DFT results

clean (100) surface of germanium with p(2×2) ordering of buckled dimers, surface Ge atom (bonded to 3 Ge, and to N of the adsorbate; 0.3 Å below the adsorbate-free surface's top heavy atom) beside the adsorbed product of the step SiH3(NiPr2) → SiH3* + NiPr2*, adsorption density 0.78 nm⁻² | r²SCAN+rVV10 (remark: the product may have lower forms) | shortest bond length Ge-Ge 2.48 Å | longest bond length Ge-Ge 2.51 Å | bond length Ge-N (to the adsorbate) 1.85 Å